Computed values

Calculations on the (101) surface of titanium telluride Ti2Te (Pnma, no. 62) with r²SCAN yield an electron work function of 3.37 eV.

Calculations on intermetallic NiCuAl (131) (Cmcm, no. 63) (no spin) with RPBE yield an electron work function of 4.67 eV.

With r2SCAN+rVV10, we obtain for In4Se3S2 (201) (C2/m, no. 12) an electron work function of 4.78 eV.

Calculations on the (001) surface of KNb4O6 (P4/mmm) with r²SCAN yield an electron work function of 2.05 eV.

Calculations on ordered Ta0.5Nb0.5 (113) (Cmmm, no. 65) with r²SCAN yield an electron work function of 3.87 eV.

Calculations on the (104) surface of Ca3YIn4 (P4/mmm) with r²SCAN yield an electron work function of 3.44 eV.

Calculations on intermetallic TaW (111) (Cmmm, no. 65) with r2SCAN+rVV10 yield an electron work function of 4.91 eV.

Calculations on intermetallic HfBi (001) (P4/nmm, no. 129) with r2SCAN+D4 yield an electron work function of 4.48 eV.